Task: estimate the hybrid DFT (HSE06) result for Zn3MoN4 (space group Pmn21).
Answer: HSE06 conduction-band complexity factor 2.5, smallest principal electron effective mass (HSE06) 1.49 m_0, largest principal electron effective mass (HSE06) 2.58 m_0, minimum vertical separation between the two lowest conduction bands near the CBM (HSE06) 0.01 eV, assured Fermi surface complexity factor for electrons from HSE06 1.6 and assured DOS mass m_d* for electrons from HSE06 2.55 m_0

Task: estimate the r2SCAN+rVV10 result for Sc4ZrO (space group C2/m).
Answer: magnetic moment 0.00 μ_B/atom

Task: estimate the DFT (r2SCAN) result for Pd4CuIn (space group C2/m).
Answer: magnetic moment 0.00 μ_B/atom

Q: What does hybrid DFT (HSE06) give for Hg2CdS3 (space group Cc)?
A: The computed smallest direct gap is 0.95 eV and the computed band gap with SOC is 0.94 eV.

Q: What does r2SCAN+rVV10 give for MgCl6 (space group P-1)?
A: The mass per unit volume is 2.33 g/cm^3, the decomposition energy (negative if stable) is 56 meV per atom and the cohesion energy is 2.40 eV per atom.

Q: What does r2SCAN+rVV10 give for YSb3Se6 (space group P21/m)?
A: The computed band gap E_g is 0.68 eV.

Q: What does r2SCANh give for PdSn7W8O32 (space group C2)?
A: The mean atomic volume is 13.6 Å³ per atom.

Q: What does the study of doping limits (r2SCAN, against HSE06's band edges) give for InGaN2 (space group I-42d)?
A: The CBM energy minus n-type Fermi-level pinning energy is -2.17 eV and the p-type doping limit relative to the valence band maximum is 0.06 eV.

Q: What does r2SCAN+rVV10 give for Zn3Al2Se6 (space group C2)?
A: The mass per unit volume is 4.69 g/cm^3, the decomposition energy (negative if stable) is 16 meV per atom and the cohesion energy is 3.52 eV per atom.

Q: What does DFT (r2SCAN) give for TaCu2 (space group P63/mmc)?
A: The mean atomic volume is 13.5 Å³ per atom.

Q: What does DFT (r2SCAN) give for the C(i) defect in Ca3Ga2Sn2 (space group Immm)?
A: The interstitial carbon binding energy is -2.20 eV, the effective volume of one added carbon atom is 3.9 Å^3 and the M_tot(host cell + one C atom) − M_tot(host cell) is 0.00 Bohr magnetons.

Task: estimate the DFT (r2SCAN) result for Fe5Al2Si (space group I4/mmm).
Answer: formation enthalpy -0.16 eV per atom

Q: What does r2SCAN+U give for LuMnO3 (space group Pnma)?
A: The shear modulus is 77 GPa and the Young's modulus (Y) is 203 GPa.

Task: estimate the DFT (r2SCAN) result for a Mg7Cd24BeTe32(100) slab (space group Fmm2).
Answer: surface energy 0.29 J/m^2

Task: estimate the G0W0@r2SCAN (with r2SCAN's spin-orbit coupling added) result for double perovskite Ba2YSbO6 (space group Fm-3m).
Answer: computed minimum direct band gap (G0W0+SOC) 6.35 eV and computed G0W0+SOC direct–fundamental gap difference 0.00 eV

Task: estimate the DFT (r2SCAN) result for Sc2BiTe (space group P63/mmc).
Answer: mean atomic volume 26.4 Å³ per atom

Task: estimate the DFT (r2SCAN) result for GdNiIn5 (space group P4/mmm).
Answer: mean atomic volume 22.4 Å³ per atom

Q: What does DFT (r2SCAN) give for an YPdAg(111) slab (space group Pmma)?
A: The work function is 3.73 eV.

Task: estimate the r2SCAN+rVV10 result for La3AuO (space group Pm-3m).
Answer: bulk elastic modulus 80 GPa

Q: What does DFT (r2SCAN) give for CrB-type YGe?
A: The bulk elastic modulus is 85 GPa.

Task: estimate the hybrid DFT (HSE06) result for CsCuMgS2 (space group I-4m2).
Answer: mean atomic volume 24.0 Å³ per atom

Q: What does r2SCAN+rVV10 give for the (221) surface of cubic LaTiO3 (space group Pm-3m)?
A: The surface energy is 1.59 J/m^2.

Task: estimate the r2SCAN+rVV10 result for K3U4O12 (space group Im-3m).
Answer: mean atomic volume 16.2 Å³ per atom

Task: estimate the DFT (r2SCAN) result for the (001) surface of AlB15As8P8 (space group C2) (remark: may be polar).
Answer: surface energy 1.87 J/m^2